Simulation summary

Compound, Space group, Functional, "CH3 adsorption energy from a machine learning potential (structure relaxed with that potential, not DFT) [eV]"
NdRh2In7(0 0 1) surface, "I4/mmm, No. 139", "learned potential, on a structure that it relaxed and DFT didn't", 0.88